formula	symmetry	case	functional	remark	result
MgMnGe<sub>2</sub>O<sub>6</sub>	C2/c, #15	(010) surface, top layer MgO<sub>2</sub>, then MnGe<sub>2</sub>O<sub>2</sub>	r2SCAN+U	-	average surface stress (f<sub>xx</sub> + f<sub>yy</sub>)/2 (positive in tension) 1.2 N/m
β-silicon nitride	-	pair made of a phosphorus atom occupying a silicon lattice site and a hafnium atom occupying a silicon lattice site (PSi–HfSi)	HSE06 hybrid DFT	some electrons of Hf_Si–P_Si(-5) may be the host's own; Hf_Si–P_Si(-5) may not be converged; some electrons of Hf_Si(-2) may be the host's own; some electrons of P_Si(-3) may be the host's own	binding energy of the complex (Fermi energy at the conduction band edge, positive = bound) 0.64 eV
monoclinic HfO2	P21/c	Zr on Hf's site next to interstitial O	r2SCAN meta-GGA	-	metastable E(2+/1+) - E<sub>VBM</sub> 0.00 eV; metastable E(1+/0) - E<sub>VBM</sub> 0.28 eV; metastable acceptor ionization energy (0/1-) 1.92 eV; metastable E(1-/2-) - E<sub>VBM</sub> 1.36 eV
ordered AlAs<sub>0.5</sub>P<sub>0.5</sub>	P-4m2, #115	arsenic-on-aluminum antisite (AsAl)	r2SCAN with HSE06 band edges	-	PL FWHM (300 K, hole capture, initial charge 0) 0.23 eV